DFT results

Within a mean-field microkinetic model on r²SCAN+rVV10//rev-vdW-DF2 (worse than guessing on published processes), thermal ALD of Ru on Ru(0001) from Ru(C6H6)(tmm), then H2O (doses: 10 Pa for 2 s then 100 Pa for 10 s, with 5 s purges, tmm: trimethylenemethane) (remark: this model missed its lab check; the model has no sink for the precursor's carbon, so any that stays limits growth; no growth of Ru, with solid C favoured; that may be false, as this functional puts deposition too far uphill) is found to have a net areal density of Ru atoms added per cycle at 100 °C of 0.00 atoms/nm² and a net areal density of Ru atoms added per cycle at 200 °C of 0.00 atoms/nm².

the [RuCl2(CO)3]2/SiH4 thermal ALD process for RuSi on Ru/Si-terminated RuSi(110) (CsCl structure) (doses: 10 Pa for 2 s then 100 Pa for 10 s, with 5 s purges) was studied in a mean-field microkinetic model on optB88-vdW//rev-vdW-DF2 (worse than guessing on published processes) (remark: this model missed its lab check; growth from the precursor alone may be false; the model has no sink for the precursor's carbon, so any that stays limits growth; some by-products' volatility is assumed; self-limited growth, off the film's composition; the amount may depend on the film's assumed reach), where its net areal density of Ru atoms added per cycle at 200 °C equals 14 atoms/nm², its net areal density of Si atoms added per cycle at 200 °C equals 21 atoms/nm², its net areal density of Ru atoms added per cycle at 300 °C equals 23 atoms/nm² and its net areal density of Si atoms added per cycle at 300 °C equals 34 atoms/nm².